Computed values

clean AlAs (110), reaction Ga (adatom) + Al (top layer) → Ga (top layer) + Al (adatom) (an adatom's exchange into the top layer), 1.36 nm² cell by transition-state theory on RPBE//r²SCAN+rVV10 (remark: not checked against measurements) → log10 of the rate constant of crossing the barrier in s⁻¹ (400 °C) 2.5, log10 of the rate constant of crossing the barrier in s⁻¹ (550 °C) 4.4, log10 of the rate constant of crossing the barrier in s⁻¹ (700 °C) 5.6
aqueous conversion of [Zn(CH2N5)2(H2O)4] (octahedral, singlet, ligand bound by 2 ring N) to [Zn(CH2N5)2(H2O)2] (tetrahedral, singlet, ligand bound by 2 ring N), balanced by liquid water; ligand, in any protonation state: 5-aminotetrazolate by ωB97M-V/SMD//B3LYP-D4 with 12 explicit outer waters and a learned potential's vibrations (remark: not checked against measurements; unsure by about 10 kJ/mol) → standard Gibbs energy change at 25 °C 7.0 kJ/mol
substitutional Cl at the Al site of the Σ5 (210)[001] symmetric tilt grain boundary in CsCl-type NiAl, substituting for Al 3.5 Å from the boundary plane, one solute atom per 0.73 nm² by DFT-r2SCAN (remark: not checked against measurements) → segregation energy from a substitutional site in bulk NiAl (negative if bound) -0.21 eV
hexagonal gallium mononitride, defect pair of O at the N position and a Ga monovacancy, charge +1, spin 3/2, about Cs symmetry, nucleus: Ga with 4 N at 1.93 to 1.95 Å, 1.93 Å from the atom with the most spin by DD-PBE0 on HSE06 geometries (remark: a state with opposed spins is lower; the ground state is unsure; the isotropic part lacks core polarization) → isotropic ⁶⁹Ga hyperfine coupling a -32.2 MHz, axial ⁶⁹Ga hyperfine coupling b (A∥ = a + 2b) 0.28 MHz
intermediate of the gas-phase ligand exchange Ni(CH2CHCH2)Cp + Al(CH3)3 → Ni(CH3)Cp + Al(CH2CHCH2)(CH3)2, singlet, with both the old and the new bonds by PBE0-D3(BJ)//ωB97X-D3(BJ) (remark: not checked against measurements) → enthalpy at 298 K relative to the separated reactants -7.3 kJ/mol
gas-phase dissociation InMe(nBu) → In(nBu) + CH3 by PBE0-D3(BJ)//ωB97X-D3(BJ) (remark: not checked against measurements) → bond dissociation energy at 0 K 1.16 eV
interstitial oxygen in amorphous InGaZnO$_{4}$, at a site where it rests at charge 0 as a peroxide ion, with O bonded to Zn at 1.95 Å, Zn at 2.06 Å, and O bonded to Ga at 1.90 Å, In at 2.32 Å, Fermi level at the conduction band minimum, against ½O2 by DD-PBE0 (remark: a learned potential made the glass; not checked against measurements, and a related check on crystals missed; one site in one model) → formation energy (charge 0) 0.67 eV, formation energy (charge -2) -1.59 eV
organosilicate glass (SiCOH) with two methyl groups to three Si (modelled as Si27C18O45H54), reaction Si-O + HCl → Si-Cl + H-O of one molecule with one Si-O bond, at one 1.63 Å bond picked for a low transition state, with the attacked Si bonded to 3 O and 1 C, and the leaving O to 2 Si at an angle of 140° to the bond by rev-vdW-DF2 on r²SCAN+rVV10 geometries (remark: barely checked against measurements; the glass is a bond-switching model; probably about 0.2 eV too low, to judge by coupled cluster on molecules) → transition-state energy (relative to the free gas and the empty glass) 0.78 eV, activation barrier (from the molecule's lowest state beside the bond) 1.11 eV
gaseous MoCp(CO), name: carbonyl(cyclopentadienyl)molybdenum by binary-encounter-Bethe (BEB) theory on Hartree-Fock orbitals with an ωB97M-V threshold (remark: not checked against measurements; Hartree-Fock's electronic state may differ from DFT's; a ground state's spin is unsure) → electron-impact ionization rate coefficient (Maxwellian electrons, kT = 2 eV) 1.6e-15 m³/s, electron-impact ionization rate coefficient (Maxwellian electrons, kT = 3 eV) 8e-15 m³/s, electron-impact ionization rate coefficient (Maxwellian electrons, kT = 5 eV) 3.6e-14 m³/s, electron-impact ionization rate coefficient (Maxwellian electrons, kT = 10 eV) 1.5e-13 m³/s
hexagonal beryllium monoxide [No. 186], I$_{2}$ stacking fault on (0001), under 2% tensile biaxial strain in the plane by DFT-r2SCAN → expansion normal to the fault 0.021 Å, step in an electron's potential energy across the fault (going towards the cation face) -0.333 eV
amorphous mixed oxide of indium, gallium and zinc in the atomic proportions 1:2:1, defect-free, quenched sample 3 by r²SCAN ΔSCF (remark: such values missed their lab check; a learned potential made the glass) → change in the mean binding-energy difference O 1s less In 3d (relative to crystalline In2O3) 0.20 eV, change in the mean binding-energy difference O 1s less Ga 2p (relative to crystalline β-Ga2O3) -0.27 eV, change in the mean binding-energy difference O 1s less Zn 2p (relative to crystalline ZnO) -0.18 eV
O vacancy near the interface of La-doped HfO2/SiO2 on Si(001), 0.2 Å into the amorphous HfO2 from interface 2, the first interface of SiO2 with HfO2 by HISS (remark: one site in one model; a metastable level in HSE06; the same calculation in HSE06 missed its lab check) → transition level above valence band of Si (+1/0) 1.11 eV
Ir(111) surface with a 1/4 ML (2×2) oxygen overlayer in fcc hollow sites, surface Ir atom (bonded to 9 Ir, and to Si of the adsorbate; 1.2 Å below the adsorbate-free surface's top heavy atom) beside reacted SiH2Cl2 (split into ClHSi (on Ir and O), OH (with O from the slab, with no bond to the surface) and Cl (on Ir)), coverage 0.98 per nm² by r²SCAN on r²SCAN+rVV10 geometries (remark: other products may be lower) → Bader charge of Ir (ground state) -0.57 e, Bader charge of Ir (with the core hole, counting its charge) -0.69 e
tetragonal Sc$_{2}$Rh$_{5}$GaB$_{2}$ [No. 127], r2SCAN structure by PBEsol + Boltzmann transport with a constant mean free path (remark: the same calculation in r2SCAN missed its lab check; so anisotropic that a polycrystal's value can lie far from the mean) → ordinary weak-field Hall coefficient at 295 K (negative if electron-like) (field along a) 13.3 ×10⁻¹⁰ m³/C, ordinary weak-field Hall coefficient at 295 K (negative if electron-like) (field along c) 12.5 ×10⁻¹⁰ m³/C, ordinary weak-field Hall coefficient at 295 K (negative if electron-like) (averaged over directions) 13.1 ×10⁻¹⁰ m³/C
NH$_{2}$/NH-terminated amorphous Si$_{3}$N$_{4}$ (4.3 NH$_{2}$/nm², 4.3 NH/nm²), reaction N-[C3H7Cl2Si]* + Hf(NMe2)4 → N-Hf(NMe2)3* + [C3H7Cl2Si]NMe2 (Hf(NMe2)4 = tetrakis(dimethylamido)hafnium) at a full inhibitor layer of trichloro(propyl)silane (bound by Si(nPr)Cl3 + H* → SiC3H7Cl2* + HCl; 2.6 per nm²), 1.16 nm² cell by HSE06-D3(BJ)//r²SCAN+rVV10 (remark: not checked against measurements; from a constrained structure, not a true saddle; its edge-sharing tetrahedra may be unusually reactive; one patch of a glass that a learned potential made; the slab has a lower form) → transition-state energy (relative to the separated reactants) 5.10 eV, activation barrier (from the adsorbed state) 5.93 eV
amorphous Al$_{2}$O$_{3}$ surface with an OH density of 7.2 nm⁻², reaction HexSH → C6H13S* + H* (by S-H scission; HexSH = hexanethiol), 1.11 nm² cell by rev-vdW-DF2//r²SCAN+rVV10 (remark: r2SCAN+rVV10 missed its lab check on barriers; one patch of a glass that a learned potential made; the slab has a lower form) → transition-state energy (relative to the separated reactants) -0.30 eV